Within r2SCAN with HSE06 band edges, the Gd5Si3/GaN(000-1) metal-semiconductor junction (remark: this method failed its lab check; 4f levels left out) is found to have an n-type Schottky barrier height of 1.05 eV and a p-type Schottky barrier height of 2.10 eV.